Relaxed structures from a DFT study of the gas-phase protolysis TaI5 + (CH3)2NNH2 → Ta(CH3N(CH3)NH)I4 + HI

They can include metastable forms and fragments. Learned potentials proposed many of the starting structures.

A free molecule (2 C, 7 H, 4 I, 2 N and 1 Ta atoms, singlet), relaxed in ωB97X-D3(BJ):
16
pbc="F F F"
Ta 1.467 0.797 0.49
C -0.389 -1.241 -1.163
H -0.304 -2.197 -0.63
H -1.32 -1.218 -1.753
H 0.479 -1.116 -1.819
N -0.406 -0.158 -0.167
C -1.577 -0.225 0.721
H -1.512 -1.15 1.31
H -1.564 0.635 1.4
H -2.501 -0.224 0.119
N -0.057 1.111 -0.631
H -0.643 1.621 -1.277
I 1.826 -1.497 1.905
I 3.28 -0.216 -1.201
I 0.751 1.882 2.83
I 2.469 3.194 -0.134

The reactants' complex (2 C, 8 H, 5 I, 2 N and 1 Ta atoms, singlet), relaxed in ωB97X-D3(BJ):
18
pbc="F F F"
Ta 1.044 -1.886 1.039
I 2.012 -2.301 -1.429
I -0.356 -0.985 3.135
I 2.8 0.06 1.35
I 2.355 -3.767 2.248
I -1.054 -3.481 0.418
C -0.679 1.261 -1.794
H -0.393 0.565 -2.597
H -0.353 2.269 -2.085
H -1.784 1.26 -1.684
N 0.007 0.89 -0.561
C -0.305 1.807 0.525
H -1.393 1.836 0.747
H 0.232 1.512 1.434
H 0.025 2.813 0.233
N -0.38 -0.437 -0.181
H -0.463 -0.976 -1.04
H -1.315 -0.441 0.243

An intermediate (2 C, 8 H, 5 I, 2 N and 1 Ta atoms, singlet), relaxed in ωB97X-D3(BJ):
18
pbc="F F F"
Ta 1.098 0.186 -1.506
I -0.512 -1.271 -3.083
I -1.743 3.278 0.97
I 1.63 2.628 -0.871
I 2.655 0.35 -3.644
I 2.851 -1.357 -0.308
C 0.252 0.277 1.626
H 0.656 1.284 1.495
H 1.013 -0.386 2.056
H -0.636 0.338 2.27
N -0.122 -0.304 0.313
C -0.792 -1.603 0.513
H -1.117 -2.013 -0.448
H -0.058 -2.284 0.963
H -1.649 -1.47 1.191
N -0.804 0.6 -0.551
H -1.064 1.553 -0.061
H -1.657 0.193 -0.924
